DFT results

r²SCAN ΔSCF on r²SCAN+rVV10 geometries predicts that an O atom (bonded to N) of intact adsorbed Co(CO)3(NO) on Ru(0001), with a quarter layer of O in hcp hollows (2×2) (coverage 0.99 per nm²) (remark: not checked against measurements) has an O 1s BE shift (after adding the work function of the surface without adsorbates, reference: O attached to N in Co(CO)$_{3}$(NO) vapor) of -2.46 eV, an O 1s BE shift, initial-state part (adsorbate-free surface WF added, reference: O bonded to N in gas-phase Co(CO)$_{3}$(NO)) of 0.39 eV and an O 1s BE shift due to final-state effects, referenced to O bound to N in Co(CO)$_{3}$(NO) vapor (WF of the adsorbate-free surface added to the BE) of -2.85 eV.

r²SCAN ΔSCF on HSE06 geometries predicts that an O atom (bonded to 2 Hf at 2.06 to 2.59 Å and 2 Zr at 2.07 to 2.15 Å; 2.8 Å from the defect's centre; 2.9 Å into the orthorhombic Hf0.5Zr0.5O2 from the interface) at an O vacancy (charge +1; spin moment 1 μB; 4.5 Å into the orthorhombic Hf0.5Zr0.5O2 from the interface) in a stack of Hf$_{0.5}$Zr$_{0.5}$O$_{2}$ (orthorhombic, (100) orientation) on SiO$_{2}$ (amorphous) (remark: atoms' shifts narrowly missed their lab check; one small model of the interface; the alloy is an ordered stand-in; the mean of any spin-split line) has an O 1s core-level binding-energy shift relative to the mean line inside the defect-free orthorhombic Hf$_{0.5}$Zr$_{0.5}$O$_{2}$ of 0.31 eV.

r²SCAN ΔSCF on r²SCAN+rVV10 geometries predicts that an O atom (in C2HF3O2; bonded to H and C; donating an H bond to O) of reacted CF3COOH (turned into C3H4F3O2 (with CH3 from the slab, on Si)) on OSiMe3- and OH-terminated amorphous SiO$_{2}$ (2.1 and 2.1 per nm², respectively) (coverage 0.69 per nm²) (remark: not checked against measurements; one small patch, and a learned potential made the glass; the surface is metastable, as it has a lower form; other products may be lower) has an O 1s binding energy shift relative to O bonded to H and C in gas-phase CF$_{3}$COOH of -3.42 eV, an initial-state O 1s core-level shift vs. O bonded to H and C in gas-phase CF$_{3}$COOH of -2.20 eV and a final-state (screening) part of the O 1s shift relative to O bonded to H and C in gaseous CF$_{3}$COOH of -1.22 eV.

r²SCAN ΔSCF on HSE06 geometries predicts that an O atom (bonded to 4 Hf at 2.15 to 2.27 Å; 2.5 Å from the defect's centre; 1.3 Å into the amorphous HfO2 from the SiO2/HfO2 interface nearest the channel's upper face) at an O vacancy (charge 0; 1.0 Å into the amorphous SiO2 from the SiO2/HfO2 interface nearest the channel's upper face) in a stack of (110) silicon with HfO$_{2}$ over an interlayer of SiO$_{2}$ (remark: atoms' shifts narrowly missed their lab check; one small model of the interface) has a change in the same atom's O 1s binding energy on introducing the defect of 0.06 eV.